Calculated properties

1. MgZn7Se8 [F-43m], Re on Zn's site, an ordered alloy, on the 4b site with 4 Se neighbours at a mean 2.47 Å: DD-RSH-CAM lowest thermodynamically stable charge state 0.00 e